Simulation summary

## AlBSe3 (space group Cc)
r2SCAN+D4 results
bulk modulus B: 50 GPa